Calculations on Cu₂MgO₄Si (P3̄m1) with DFT-PBE yield a volume of 11 Å³/atom.
With DFT-PBE, we obtain for LiNaO₂V (Pm) a volume of 13 Å³/atom.